Calculated properties

| Formula | Symmetry | System | Theory | Remark | Result | measured |
|---|---|---|---|---|---|---|
| rhombohedral Ta3Ti2V2C7 | No. 166 | (11-20) in-plane biaxial strain of +0.75% | PBEsol | - | electronic density of states near the Fermi level (within about 0.4 eV) 0.359 states/eV per atom; E(ε) − E(0) 2.269 meV per atom; ⟨σ_∥⟩ (tension positive) 4.845 GPa | - |
| trigonal ordered W0.5Mo0.5TaS4 | No. 156 | (0001)-plane biaxial strain: -1.5%, cell clamped out of plane | PBE+D3(BJ) | - | electronic density of states near the Fermi level (within about 0.4 eV) 0.314 states/eV per atom; E(ε) − E(0) 7.684 meV per atom; ⟨σ_∥⟩ (tension positive) -4.433 GPa | - |
| monoclinic ordered VTa0.5Nb0.5O4 | No. 12 | - | MS2 | - | electronic density of states near the Fermi level (within about 0.4 eV) 0.163 states/eV per atom; spin polarisation near the Fermi level 68.08 %; highest spin moment of any atom 1.754 μ_B | - |
| LaSb2 | Cmce | +1.2% biaxial strain in the (001) plane | PBE | doubtful | electronic density of states near the Fermi level (within about 0.4 eV) 0.403 states/eV per atom | - |
| orthorhombic Hf2ZrNbO8 | No. 25 | - | LDA | doubtful | electronic density of states near the Fermi level (within about 0.4 eV) 0.307 states/eV per atom | - |
| monoclinic ordered Si0.5Sn0.5 | No. 8 | - | PBEsol | doubtful | electronic density of states near the Fermi level (within about 0.4 eV) 0.435 states/eV per atom | - |
| orthorhombic GaIn2As3 | No. 63 | - | LDA | - | electronic density of states near the Fermi level (within about 0.4 eV) 0.496 states/eV per atom | - |
| orthorhombic VMn3O8 | No. 47 | (010) in-plane biaxial strain of +0.5% | PBE | - | electronic density of states near the Fermi level (within about 0.4 eV) 0.255 states/eV per atom; spin polarisation near the Fermi level 27.94 %; highest spin moment of any atom 2.424 μ_B; E(ε) − E(0) 0.743 meV per atom; ⟨σ_∥⟩ (tension positive) 2.579 GPa | - |
| NbMo3Se8 | Pmm2 | -3% uniaxial strain along [001] | r2SCAN+D3(BJ) | - | electronic density of states near the Fermi level (within about 0.4 eV) 0.262 states/eV per atom; E(ε) − E(0) 9.925 meV per atom; uniaxial tensile stress (negative in compression) -5.121 GPa | - |
| hexagonal W2TaReS8 | No. 187 | +2% uniaxial deformation along [11-20] | PBE+D3(BJ) | - | electronic density of states near the Fermi level (within about 0.4 eV) 0.356 states/eV per atom; spin polarisation near the Fermi level 11.00 %; highest spin moment of any atom 0.363 μ_B; E(ε) − E(0) 3.558 meV per atom; uniaxial tensile stress (negative in compression) 3.090 GPa | - |
| trigonal platinum dibismuthide | No. 157 | - | r2SCAN | - | electronic density of states near the Fermi level (within about 0.4 eV) 0.403 states/eV per atom | - |
| trigonal Ag5SnPbO6 | No. 149 | -1.5% uniaxial deformation along [11-20] | r2SCAN | - | electronic density of states near the Fermi level (within about 0.4 eV) 0.116 states/eV per atom | - |
| monoclinic ordered PtS0.5Se1.5 | No. 10 | -3% uniaxial deformation along [010] | optB88-vdW | doubtful: the average over energy may be far from the value at the Fermi level itself, and can even change the other way | electronic density of states near the Fermi level (within about 0.4 eV) 0.222 states/eV per atom | - |
| HfOs2 Laves phase | - | +1.5% uniaxial deformation along [11-20] | revTPSS | - | electronic density of states near the Fermi level (within about 0.4 eV) 0.884 states/eV per atom | - |
| rhombohedral ordered Ge0.5Si5.5C | No. 160 | (0001) in-plane biaxial strain of -2.4% | GFN1-xTB (tight binding) | - | electronic density of states near the Fermi level (within about 0.4 eV) 0.163 states/eV per atom | - |
| B2 TiZn | Pm-3m | - | MS2 | - | electronic density of states near the Fermi level (within about 0.4 eV) 0.685 states/eV per atom | - |
| AlB2P3 | P-3m1 | - | PBE+D3(BJ) | - | electronic density of states near the Fermi level (within about 0.4 eV) 0.242 states/eV per atom | - |
| Si7C6Ge | R3m | at 4 GPa | r2SCAN+rVV10 | doubtful: the k-mesh, or the interpolation on it, may be too coarse | electronic density of states near the Fermi level (within about 0.4 eV) 0.117 states/eV per atom | - |
| NbW | Cmmm | - | PBE | - | electronic density of states near the Fermi level (within about 0.4 eV) 0.698 states/eV per atom | - |
| monoclinic FeCo2Pt | No. 8 | +1.5% uniaxial deformation along [001] | PBE | - | electronic density of states near the Fermi level (within about 0.4 eV) 1.104 states/eV per atom; spin polarisation near the Fermi level -58.26 %; highest spin moment of any atom 2.824 μ_B; E(ε) − E(0) 2.462 meV per atom; uniaxial tensile stress (negative in compression) 4.343 GPa | - |
| monoclinic Nb3W3C2N4 | No. 8 | (001)-plane biaxial strain: +2.25%, cell clamped out of plane | r2SCAN | - | electronic density of states near the Fermi level (within about 0.4 eV) 0.160 states/eV per atom; ⟨σ_∥⟩ (tension positive) 17.32 GPa | - |
| orthorhombic Fe9PtSn2 | No. 65 | +1.2% uniaxial deformation along [100] | PBEsol | - | electronic density of states near the Fermi level (within about 0.4 eV) 0.893 states/eV per atom; spin polarisation near the Fermi level -35.11 %; highest spin moment of any atom 2.362 μ_B; E(ε) − E(0) 0.923 meV per atom; uniaxial tensile stress (negative in compression) 1.660 GPa | - |
| CsCl-type MnAu | - | (111) in-plane biaxial strain of -1.5% | PBE | - | electronic density of states near the Fermi level (within about 0.4 eV) 0.585 states/eV per atom; highest spin moment of any atom 3.757 μ_B; E(ε) − E(0) 6.085 meV per atom; ⟨σ_∥⟩ (tension positive) -3.956 GPa | unstrained MnAu (CsCl type, tetragonally distorted at room temperature, P4/mmm): ordered moment = 4.6 μB (for Mn, extrapolated to 0 K) |
| AsAl3B2N6 | P3m1 | at 6 GPa | LDA | doubtful | electronic density of states near the Fermi level (within about 0.4 eV) 0.207 states/eV per atom | - |
| monoclinic Ru3AuAlB7 | No. 6 | (001) in-plane biaxial strain of -2% | PBE | - | electronic density of states near the Fermi level (within about 0.4 eV) 0.251 states/eV per atom | - |
| TiSn2PtS8 | P2/m | -2.25% uniaxial strain along [100], other dimensions held | optB88-vdW | - | electronic density of states near the Fermi level (within about 0.4 eV) 0.164 states/eV per atom | - |
| orthorhombic ZnMnTe2 | No. 47 | constrained to the CdMnTe2 lattice | PBE | - | electronic density of states near the Fermi level (within about 0.4 eV) 0.284 states/eV per atom; highest spin moment of any atom 4.085 μ_B | - |
| orthorhombic TiIr2NbO8 | No. 65 | at 8 GPa | PBE | - | electronic density of states near the Fermi level (within about 0.4 eV) 0.330 states/eV per atom | - |
| orthorhombic TiNb4VN6 | No. 25 | - | BLYP | - | electronic density of states near the Fermi level (within about 0.4 eV) 0.548 states/eV per atom | - |
| Ca2Au3Sb3O8 | R32 | - | PBE | - | electronic density of states near the Fermi level (within about 0.4 eV) 0.359 states/eV per atom | - |
| rutile VO2 | P42/mnm | spins ferromagnetic | r2SCAN | - | electronic density of states near the Fermi level (within about 0.4 eV) 0.445 states/eV per atom; spin polarisation near the Fermi level 99.97 %; highest spin moment of any atom 0.915 μ_B | - |
| SnPbSi | P3m1 | - | PBEsol | - | electronic density of states near the Fermi level (within about 0.4 eV) 0.276 states/eV per atom | - |